First-principles data

The etch step (*Si)2(*SiF)Si• + NF3(g) → (*Si)2(*SiF)SiF + NF2(g) (the dangling bond taking F from NF3) on Si(100)-(2×1), with one F on each dimer atom (1.18 nm² cell) was studied in HSE06-D3(BJ)//r2SCAN+rVV10 with a ωB97M-V cluster correction (remark: not checked against measurements), where its initial-state adsorption energy E$_{ad}$ (negative for binding) equals -0.13 eV, its energy of the separated products relative to the separated reactants equals -3.22 eV, its energy change on forming the adsorbed products from the separated reactants equals -3.32 eV and its desorption energy of the gas-phase product equals 0.11 eV. The etch step (*O)3SiF + NH3(g) → (*O)2SiF(NH2) + *OH (NH3 breaking the Si-O back bond) on α-cristobalite SiO2(101) with 4.9 single silanols per nm² (1.63 nm² cell) was studied in HSE06-D3(BJ)//r2SCAN+rVV10 with a CCSD(T) cluster correction (remark: not checked against measurements), where its initial-state adsorption energy E$_{ad}$ (negative for binding) equals -0.78 eV and its energy of reaction (infinitely separated reactants to product) equals 0.44 eV.